hybrid DFT (HSE06) run on Hf2Co2Au (P4/mbm) finished: formation energy = -0.2 eV per atom
DFT (r2SCAN) run on Pt2AuSn4 (#166) finished: formation energy = -0.4 eV per atom
hybrid DFT (HSE06) run on Ba2TaO4 (#139) finished: formation energy = -2.8 eV per atom
DFT (PBEsol) run on Fe14MnCo (#139) finished: formation energy = 0.0 eV per atom
DFT (r2SCAN) run on LiCoSi2O6 (#146) finished: formation energy = -2.3 eV per atom
DFT (PBEsol) run on Ta4Mo3Ir (#47) finished: formation energy = -0.3 eV per atom
DFT (r2SCAN) run on WTeO6 (P3) finished: formation energy = -1.6 eV per atom
rMS-RPBEl run on Ag7AuIn2Sb (Cm) (remark: doubtful: it includes the strain energy of another functional's geometry) finished: formation energy = 0.0 eV per atom